First-principles data

crystal, symmetry, case, method, remark, result
Ta4Mo, I4/mmm, "(0 0 1) slab, 8.2 Å film", PBEsol+DMFT, -, largest screened d-shell local moment in the paramagnetic phase 0.046 μ_B; instantaneous d-shell moment (maximum over sites) 1.738 μ_B; QP mass enhancement 1.012
LuFe2Si2, I4/mmm, -, PBEsol+DMFT, -, largest screened d-shell local moment in the paramagnetic phase 0.329 μ_B; instantaneous d-shell moment (maximum over sites) 1.686 μ_B
Co3NiO8, R-3m, "2D slab, 2 layers", PBEsol+DMFT, -, largest screened d-shell local moment in the paramagnetic phase 0.706 μ_B; instantaneous d-shell moment (maximum over sites) 1.561 μ_B; QP mass enhancement 1.911
Ni2PtF8, C2/m, "(1 1 0) slab, 10.8 Å film", PBEsol+DMFT, not the ground state, largest screened d-shell local moment in the paramagnetic phase 1.948 μ_B; instantaneous d-shell moment (maximum over sites) 1.964 μ_B
CoPt3, -, "film with its surfaces parallel to the (111) planes, about 11 Å thick, with Zn for the outermost Co", PBEsol+DMFT, -, largest screened d-shell local moment in the paramagnetic phase 1.704 μ_B; instantaneous d-shell moment (maximum over sites) 1.940 μ_B
HfPtZn, P-62m, "vanadium substituting for Hf, 16.7% V", PBEsol+DMFT, -, largest screened d-shell local moment in the paramagnetic phase 2.511 μ_B; instantaneous d-shell moment (maximum over sites) 2.946 μ_B
WVS3Te, P3m1, "P substituting for S (site 5 of 6), 1 in 18", PBEsol+DMFT, -, largest screened d-shell local moment in the paramagnetic phase 0.663 μ_B; instantaneous d-shell moment (maximum over sites) 1.925 μ_B
NiTeO4, Imma, "neutral O vacancy (next to 1 Ni and 2 Te), 24-atom cell", PBEsol+DMFT, not the ground state, largest screened d-shell local moment in the paramagnetic phase 1.868 μ_B; instantaneous d-shell moment (maximum over sites) 1.909 μ_B
Ca4Co4SiGeN2, C2/m, -, PBEsol+DMFT, -, largest screened d-shell local moment in the paramagnetic phase 0.228 μ_B; instantaneous d-shell moment (maximum over sites) 1.420 μ_B; QP mass enhancement 1.428
W2Fe3P, P6_3/mmc, -, PBEsol+DMFT, -, largest screened d-shell local moment in the paramagnetic phase 0.803 μ_B; instantaneous d-shell moment (maximum over sites) 1.912 μ_B
TiV5Sn2O2, Amm2, -, PBEsol+DMFT, -, largest screened d-shell local moment in the paramagnetic phase 0.384 μ_B; instantaneous d-shell moment (maximum over sites) 1.919 μ_B; QP mass enhancement 1.413
Fe6Co, R-3, "(11-20) surface, 5.2 Å film", PBEsol+DMFT, -, largest screened d-shell local moment in the paramagnetic phase 2.519 μ_B; instantaneous d-shell moment (maximum over sites) 2.746 μ_B
TiAuTl, F-43m, -, PBEsol+DMFT, -, largest screened d-shell local moment in the paramagnetic phase 0.065 μ_B; instantaneous d-shell moment (maximum over sites) 1.672 μ_B
wurtzite-derived beryllium silicon nitride, -, "Nb_Si defect, 1 in 8", PBEsol+DMFT, -, largest screened d-shell local moment in the paramagnetic phase 0.883 μ_B; instantaneous d-shell moment (maximum over sites) 1.610 μ_B
BaMnP, P4/nmm, -, PBEsol+DMFT, -, largest screened d-shell local moment in the paramagnetic phase 1.622 μ_B; instantaneous d-shell moment (maximum over sites) 2.437 μ_B
Ba2LaRuO6, R-3, "Va_Ba^{×} defect, 30-atom cell", PBEsol+DMFT, not the ground state, largest screened d-shell local moment in the paramagnetic phase 2.318 μ_B; instantaneous d-shell moment (maximum over sites) 2.651 μ_B